When one HF molecule in GeSe₂ in non-crystalline form (lowest-energy solute site in one amorphous cell, centred 3.03 Å from the nearest atom of the solute-free host, minimum solute–host separation r(H–Se) = 2.18 Å) is calculated with PBE0-D3(BJ) on r2SCAN+rVV10 geometries (remark: not checked against measurements; a learned potential made the glass), the solution energy (from the free gas, negative if bound) is -0.49 eV.
We ran PBEsol on rescaled r2SCAN geometries on interstitial He in ZrSi2 (Cmcm) (most stable site, He next to 5 Si, He taken from He gas) (remark: not checked against measurements) and found that its solution energy (without zero-point energy) is 2.99 eV and its solution energy (with zero-point energy from r2SCAN) is 3.11 eV.
We ran RPBE on r2SCAN geometries on vanadium-site Zr (Zr_V) in divanadium nitride (P-31m) (remark: not checked against measurements) and found that its solution energy (against bulk Zr and bulk V) is 0.50 eV.
When Mo at an interstitial site (Moᵢ) in Ta₄N₅ (I4/m) is calculated with PBEsol on r2SCAN geometries (remark: not checked against measurements), the solution energy (against bulk Mo) is 1.66 eV.
When Ti-site Ge (GeTi) in AlTi₂C (P6₃/mmc) is calculated with RPBE on r2SCAN geometries (remark: not checked against measurements), the solution energy (against bulk Ge and bulk Ti) is 3.67 eV.
When P at an interstitial site (Pᵢ) in niobium trialuminide (I4/mmm) (lowest-energy site, P coordinated by 5 Al and 3 Nb, host Al atoms pushed off their lattice sites, referenced to P2 gas) is calculated with DFT (r2SCAN) (remark: not checked against measurements), the solution energy (without zero-point energy) is 3.19 eV and the solution energy (with zero-point energy) is 3.24 eV.
We ran RPBE on r2SCAN geometries on Mg on Zr's site in Zr (P63/mmc) (remark: not checked against measurements) and found that its solution energy (against bulk Mg) is 0.11 eV.
When Al on Si's site in RhSi (Pnma) is calculated with RPBE on r2SCAN geometries (remark: not checked against measurements), the solution energy (against bulk Al and bulk Si) is 0.15 eV.
When interstitial Mo in amorphous Zr₂Al₂O₇ (charge state +4, E_F at midgap, averaged over the lowest-energy site of each cell) is calculated with r2SCAN+rVV10 on r2SCAN geometries (remark: not checked against measurements; a learned potential made the glass), the solution energy (against bulk Mo) is 0.72 eV.
When C-site Pd (PdC) in dimolybdenum carbide (Pbcn) is calculated with PBEsol on r2SCAN geometries (remark: not checked against measurements), the solution energy (against bulk Pd and diamond) is 5.68 eV.
When Ca on Ni's site in Ni2Al3 (P-3m1) is calculated with RPBE on r2SCAN geometries (remark: not checked against measurements), the solution energy (against bulk Ca and bulk Ni) is 4.46 eV.
When Bi on the Al site in tetragonal Al3 Ti1 (I4/mmm) (the lowest of the inequivalent sites, rich limits set by the pure elements or spontaneous vacancies, ignoring other compounds) is calculated with DFT (r2SCAN) (remark: not checked against measurements), the solution energy (Ti-rich, Bi from bulk Bi) is 0.84 eV and the solution energy (Al-rich, Bi from bulk Bi) is 1.42 eV.